{"compound": "NaLaHfSnO6", "space_group": "I-4", "method": "DFT-LDA", "remark": "doubtful", "harmonic average of the effective mass of holes over crystal directions [m_e]": 1.727}